Calculated properties

RPBE on r2SCAN geometries gives Zn on the N site in molybdenum mononitride in Pnma (remark: not checked against measurements; the perfect host can distort, which makes this less sure) a solution energy of Zn relative to bulk Zn and N2 of 4.68 eV.
r2SCAN+rVV10 gives (0001)-oriented wurtzite-type Al0.86Sc0.14N between N-terminated WN(0001) electrodes at zero bias (8 cation planes thick, ordered alloy with zigzag chains of the rarer cation, NiAs-type WN strained to fit the film, abrupt single-domain model) (remark: not checked against measurements; an electrode reconstructed) an out-of-plane polarization ratio P_mid-film/P_bulk of 101 %.
r²SCAN gives a pair made of O on the N site and Zr on the Al site in wurtzite aluminium nitride in P63mc (charge -1, Cs symmetry, atom: the defect's O, with 3 Al and 1 Zr as neighbours) a maximum eigenvalue of the atom's 3×3 on-site Hessian block (all other atoms frozen) of 30.4 eV/Å², a middle eigenvalue of the on-site force-constant matrix with all other atoms held fixed of 19.8 eV/Å² and a self-force constant along the softest principal axis with the rest of the lattice frozen of 11.9 eV/Å².
HSE06 gives Sr on Hf's site next to Ta on Hf's site in HfO2 in Pca21 (charge 0, spin 1/2, about C1 symmetry, nucleus: Hf with 7 O at 2.03 to 2.27 Å, 4.0 Å from the atom with the most spin) (remark: this charge is never the stable one; the electron may be partly the host's own; the isotropic part lacks core polarization) a ¹⁷⁷Hf isotropic hyperfine parameter a_iso of 16.2 MHz and a ¹⁷⁷Hf dipolar HFC A_dip (A∥ = A_iso + 2A_dip) of 4.64 MHz.
HSE06 on r2SCAN geometries predicts that an O atom (bonded to 1 In, 1 Ga and 2 Zn; 2.82 Å from the defect) at an O vacancy with one H 3.6 Å away (charge -1; as H on metal; the missing O was bonded to 2 In, 1 Ga and 1 Zn; the metals nearest to the vacant site are Zn at 1.8 Å, In at 1.8 Å, Zn at 2.5 Å, In at 2.7 Å and In at 3.5 Å) in non-crystalline In–Ga–Zn oxide with [In]:[Ga]:[Zn] = 4:1:1 (remark: such values missed their lab check; a learned potential made the glass; it may ionize in a larger cell; metals trap two of the electrons, and in HSE06 such forms are almost never as stable as charge +1) has a C_Q(¹⁷O) of 3.56 MHz.
r2SCAN on r2SCAN+rVV10 geometries gives an F atom (in F5W; bonded to W, and to Al of the surface; F-W 2.00 Å, F-surface Al 1.99 Å) of reacted WF6 (split into F5W (on Al and O) and F (on Al)) on bare amorphous Al2O3 (coverage 0.90 per nm²) (remark: one small patch, and a learned potential made the glass; other products may be lower) an initial-state Bader charge of F (no core hole) of -0.71 e.
r2SCAN+rVV10 predicts that a surface In atom (bonded to 5 O, and to Cl of the adsorbate; 1.1 Å below the adsorbate-free surface's top heavy atom; one of 3 alike) beside reacted HfCl4 (split into Cl3Hf (on In and O) and Cl (on In)) on pristine bixbyite-type In2O3(111) (coverage 0.56 per nm²) (remark: other products may be lower) has a shortest In-O bond distance of 2.09 Å, a largest bonded In–O distance of 2.27 Å and a substrate–adsorbate bond distance d(In–Cl) of 2.61 Å.
ωB97M-V//ωB97X-D3(BJ) predicts that the gas-phase dissociative ionization e⁻ + Ti(GeH3)(NMe2)3 → Ti(NMe2)3 + GeH3⁺ + 2 e⁻ (remark: not checked against measurements) has a thermochemical reaction threshold ΔE(0 K) of 10.26 eV.
RPBE//r2SCAN+rVV10 predicts that the removal of one surface atom as CH4(g) on 4H-SiC(0001):H (one H per top Si atom) following adsorption of 12.2 H per square nanometre (0.98 nm² cell) (remark: not checked against measurements; a rebuilt layer, which a real surface needn't reach; an upper bound; on the hexagonally stacked one of this polytype's two terraces) has a lowest-energy removal cost among the sites examined, any ligands taken off the surface of 1.20 eV.
binary-encounter-Bethe (BEB) theory on G0W0 levels//ωB97X-D3(BJ) predicts that gaseous Rh(EtCp)(C2H4) (name: (ethylcyclopentadienyl)(ethylene)rhodium) (remark: not checked against measurements) has an electron-impact total ionization cross section (TICS) at 50 eV of 30.7 Å², an electron-impact total ionization cross section (TICS) at 70 eV of 32.0 Å², an electron-impact total ionization cross section (TICS) at 100 eV of 30.9 Å², an electron-impact total ionization cross section (TICS) at 200 eV of 24.4 Å², an electron-impact total ionization cross section (TICS) at 500 eV of 14.3 Å² and an electron-impact total ionization cross section (TICS) at 1000 eV of 8.65 Å².
r2SCAN+rVV10 gives the reaction OH(surface) + HF(g) → F(surface) + H2O(g) on one-OH-one-H-per-dimer Ge(100)-(2×1) with all OH on the same side of the row, after 2.3 nm⁻² of the OH is displaced by F (1.28 nm² cell) (remark: this method missed its lab check on metals) a mean ΔE_rxn from zero up to this coverage of -0.28 eV and a mean reaction energy between 1.6 nm⁻² and this coverage of -0.28 eV.
r²SCAN predicts that an O atom (bonded to 2 In and 1 Ga; 3.34 Å from the defect) at an O vacancy holding one H (charge +1; as H on metal; the missing O was bonded to 3 In and 1 Ga; nearest metals In at 2.1 Å, In at 2.1 Å, Ga at 2.4 Å, In at 2.6 Å and In at 3.6 Å) in amorphous InGaO_x (In/Ga = 3/1) (remark: such values missed their lab check; a learned potential made the glass) has a C_Q(¹⁷O) of 4.73 MHz and an EFG asymmetry parameter η of 0.53.
r2SCAN on HSE06 geometries gives a pair made of Ge on the Ga site and Ti on the Ga site in beta-gallia (charge +1, spin 1/2, on the Ga site with 4 O at a mean 1.84 Å and the Ga site with 6 O at a mean 2.00 Å, about C1 symmetry, nucleus: Ti with 6 O at 1.96 to 2.13 Å, part of the defect and with the most spin) a local spin population from Voronoi analysis of 0.887 electrons.
HSE06 gives a pair made of Na on the Zn site and an O vacancy in zincite (zinc monoxide) (charge 0, spin 1/2, about Cs symmetry, nucleus: Zn with 3 O at 1.93 Å, 3.36 Å from the atom with the most spin) (remark: this charge is never the stable one) a ⁶⁷Zn quadrupolar coupling constant C_Q of 46.4 MHz, an EFG asymmetry parameter η of 0.03, a local spin population from Voronoi analysis of 0.160 electrons, a s-orbital spin population in the atom's PAW sphere of 0.016 electrons, a p-orbital spin population in the atom's PAW sphere of 0.025 electrons and a N_d↑ − N_d↓ in the atom's PAW sphere of 0.008 electrons.
HSE06 predicts that a missing nitrogen atom with 2 added hydrogen atoms near the GaN(0001)/Al2O3 interface (4.1 Å into the GaN from interface 1, the Ga face, (0001), of GaN against Al2O3) (remark: one site in one model) has a net spin polarization N↑ − N↓ in charge state 0 of 1 μ_B and a Hirshfeld spin on the main spin-bearing atom, Ga, q = 0 of 0.17 μ_B.
HSE06 gives an O vacancy with added 2 H near the interface of monoclinic HfO2(001) on amorphous SiO2 (6.2 Å into the amorphous SiO2 from interface 1) (remark: one site in one model; the passivant doesn't stay bonded at the defect) a net spin polarization N↑ − N↓ in charge state +4 of 0.00 μ_B.
PBE0-D3(BJ)/SMD//B3LYP-D4 gives the aqueous-phase hydrolysis of the Si-C linkage by H3O⁺ in the Si(CH3)(OH)2-CH3 cluster representing a low-κ organosilicate dielectric (3 further explicit waters, etchant at 1 mol/L, dissociative path) (remark: this method missed its lab check; probably too high, as the hydronium must stay beside the bond) a relative Gibbs energy of the pre-reactive complex (25 °C, separated reactants as zero) of 22.3 kJ/mol, a Gibbs energy of the first transition state relative to the separated reactants (Si-C breaks and H transfer, 25 °C) of 153.0 kJ/mol, a ΔG(separated reactants → intermediate) for bond cleavage without replacement at 25 °C of 106.6 kJ/mol and a free energy of the product complex with respect to the isolated reactants at 25 °C of -50.1 kJ/mol.
RPBE ΔSCF on r2SCAN+rVV10 geometries gives a C atom (in CO; bonded to O, and to 3 Ir of the surface) of the adsorbed product of the step CCTBA → CO* + C11H10Co2O5* (CCTBA dissociates at its Co-C bond) on bare Ir(111) (coverage 0.98 per nm²) (remark: not checked against measurements; the product may have lower forms) a core-level C 1s binding-energy shift (relative to C bonded to O and Co in gaseous CCTBA, a mean over 6 such atoms, after adding the adsorbate-free surface's work function) of -2.14 eV.
RPBE + transition-state theory with r2SCAN vibrations gives Ni-Si divacancy in NiSi2 in Fm-3m (remark: the same calculation in r2SCAN missed its lab check on diffusion in compounds; an unusually large prefactor, for which the harmonic approximation is untested) a log10(D_defect / cm² s⁻¹) at 300 °C of -12.3.
r2SCAN with a full core hole predicts that an O atom (neighbours In at 2.12 Å (which has 6 O), In at 2.14 Å (5 O), In at 2.15 Å (6 O)) in underdense amorphous InGaZnO4 of density 5.24 g/cm³ (defect-free, quenched sample 8, 1 eV broadening, energy scale calibrated to ZnO's measured peak) (remark: such values missed their lab check; a learned potential made the glass) has a photon energy at which the O K-edge absorption cross section first reaches 0.25 Mb of 531.14 eV, a centroid energy of the O K-edge absorption spectrum between 528 and 548 eV of 538.06 eV, a X-ray absorption peak energy E_p (O K edge, 1st of 2 peaks) of 532.7 eV and an O K-edge NEXAFS peak energy (2nd peak out of 2) of 538.8 eV.
LC-ωPBE + transition-state theory with a kT/h prefactor predicts that a Ga dangling bond back-bonded to three N atoms near the interface of SiO2 on the polar faces of Al0.25Ga0.75N (0.6 Å into the Al0.25Ga0.75N from interface 1, the metal face, (0001), of Al0.25Ga0.75N against SiO2, total charge 0, reaction: Ga• + H2O → Ga-OH + H) (remark: one path at one site in one model; the released atom ends up bonded, not free; not checked against measurements) has a log10(k_f/s⁻¹) with zero-point energy correction at 125 °C of -9.0 and a log10(k_f/s⁻¹) with zero-point energy correction at 400 °C of 0.2.
HISS predicts that a Si dangling bond (backed by two Si and one O) with added Cl near the interface of Al2O3 on Si(001) (0.6 Å into the Si from interface 1, the upper (001) face of Si against Al2O3) (remark: one site in one model; the site was built around H, so may be tight; a lower structure may be missing; not checked against measurements) has an E_bind of Cl (isolated-atom reference, positive = stable against loss of the atom), same charge 0 with and without the atom of 3.53 eV, a chlorine binding energy referenced to the free atom for a Fermi level at the silicon valence band edge (positive when bound) of 2.86 eV, an E_b vs. free Cl atom (E_F at Si midgap, positive if bound) of 3.53 eV and an energy required to remove Cl as a free atom with E_F at the bottom of the Si conduction band of 3.40 eV.
r2SCAN+rVV10 predicts that the reaction Si-O + HCl → Si-Cl + H-O of one molecule with one Si-O bond in borophosphosilicate glass with a 3:2:14 molar ratio of boron to phosphorus to silicon (model composition Si28B6P4O75) (at one 1.61 Å bond picked for a low transition state, with the attacked Si bonded to 4 O, and the leaving O to 2 Si at an angle of 140° to the bond) (remark: the glass is a bond-switching model; the attacked bond doesn't fully break) has a ZPVE contribution to the reaction energy ΔE_r (w.r.t. the gas-phase reactant and guest-free glass) of 0.07 eV.
HSE06 ΔSCF on r2SCAN+rVV10 geometries predicts that an N atom (in C10H26MoN3O; bonded to 2 C and Mo) of the adsorbed product of the step O-Mo(NtBu)2(NMe2)* + H2O → O-Mo(NtBu)(NHtBu)(NMe2)(OH)* (earlier: Mo(NtBu)2(NMe2)2 binds at O-H and loses NMe2 as HNMe2) on α-cristobalite SiO2(101) with 4.9 single silanols per nm² (coverage 0.61 per nm²) (remark: its lab check passed, but had no case like this; the product may have lower forms) has a N 1s core-level binding energy (CLBE, from the surface's pre-adsorption vacuum level, aligned to one measured peak) of 404.28 eV.
LAK on r2SCAN geometries gives an O atom (bonded to 3 Ga at 1.87 to 1.92 Å) in amorphous InGaO_x (In/Ga = 1/5) (defect-free, quenched sample 7) (remark: such values missed their lab check; a learned potential made the glass) a C_Q(¹⁷O) of 5.28 MHz.
r2SCAN ΔSCF predicts that a pair made of La on the Hf site and N on the O site in ordered Hf0.5Zr0.5O2 in Pc (polar orthorhombic phase, Hf and Zr in alternate (001) planes, charge 0, on the O site with 2 Hf at 2.12 to 2.24 Å and 2 Zr at 2.15 to 2.26 Å, atom: N with 1 O at 1.52 Å, 1 Hf at 2.14 Å, 2 Zr at 2.14 to 2.40 Å and 1 La at 2.50 Å, part of the defect) (remark: such values missed their lab check) has a N 1s core-level binding energy shift relative to substitutional N on the O site in charge state -1 of 3.01 eV, a N 1s initial-state CLS vs. N_O (q = -1) of 2.72 eV and a final-state contribution to the N 1s core-level shift relative to N on the O site in charge state -1 of 0.29 eV.
transition-state theory on PBEsol with r2SCAN+rVV10's prefactor gives a single Co adatom on one layer of pseudomorphic Cu on Ru(0001) (remark: not checked against measurements; the adatom is metastable, as it's lower once it enters or rearranges the surface; functionals disagree on its spin; the added element's arrangement is assumed) an adatom hop rate per path along the easy diffusion direction at 25 °C of 4.4e+07 s⁻¹, an adatom hop rate per path along the easy diffusion direction at 100 °C of 4e+08 s⁻¹, an adatom hop rate per path along the easy diffusion direction at 250 °C of 4.9e+09 s⁻¹ and an adatom hop rate per path along the easy diffusion direction at 400 °C of 2e+10 s⁻¹.
r²SCAN predicts that an O atom (bonded to 3 In and 1 Ga; 1.79 Å from the defect) at an O vacancy (charge +2; the missing O was bonded to 4 In; nearest metals In at 2.1 Å, In at 2.2 Å, In at 2.4 Å, In at 2.7 Å and In at 3.2 Å) in amorphous InGaO_x (In/Ga = 2/1) (remark: not checked against measurements; a learned potential made the glass; without the cell's charged background, about 0.2 eV higher per unit of positive charge; with the core hole its sign may differ) has an O 1s binding energy shift without final-state effects, relative to the O average in the defect-free film of 0.36 eV and an initial-state O 1s core-level binding energy shift relative to the same atom in the defect-free structure of 0.54 eV.
r²SCAN gives Mg on Zn's site at the intrinsic stacking fault on (111) in ZnS in F-43m (charge 0) a magnesium Bader net charge at the nearest site to the fault plane of 1.67 e, a nearest-neighbour distance of Mg at the site closest to the fault plane of 2.419 Å, a QTAIM charge of Mg at a site remote from the fault of 1.67 e, a d_NN(Mg) far from the fault of 2.417 Å and a ΔV_rel at a site remote from the fault plane of 5.9 Å³.
PBEsol ΔSCF on r2SCAN+rVV10 geometries gives a Hf atom (in C4H12HfN2; bonded to 2 N, and to 4 O of the surface) of the adsorbed product of the step O-H* + O-Hf(NMe2)3* → (O)2Hf(NMe2)2* + HNMe2 (earlier: Hf(NMe2)4 binds at O-H and loses NMe2 as HNMe2) on hydroxylated m-ZrO2(-111) slab with 4.5 bridge-bonded OH per nm² of surface (coverage 0.75 per nm²) (remark: its lab check passed, but had no case like this; its calibration, in a metal, may not carry over; the product may have lower forms; less sure for a transition metal in a compound) a Hf 4f7/2 core-level binding energy (CLBE, from the surface's pre-adsorption vacuum level, aligned to one measured peak) of 19.67 eV.
ωB97M-V/SMD//B3LYP-D4 gives SiH(SiH3)2-H + HF (Si-H cleavage in water, Si cluster model) (2 further explicit waters, etchant at 1 mol/L, associative path) (remark: this method missed its lab check) a relative Gibbs energy of the pre-reactive complex (25 °C, separated reactants as zero) of 28.8 kJ/mol, a free energy of TS1 with respect to the isolated reactants at 25 °C (Si–F formation with 2 H transfers) of 114.8 kJ/mol, a Gibbs free energy change for forming the intermediate adduct from the separated reactants at 25 °C of 110.2 kJ/mol and a free energy of the product complex with respect to the isolated reactants at 25 °C of -34.6 kJ/mol.
HSE06 gives Se on O's site in ferroelectric LiNbO3 in R3c (remark: this charge state isn't settled) a d_min(Se–Li), q = -1 of 2.26 Å and a Se dopant offset from the lattice site at q = -1 of 0.49 Å.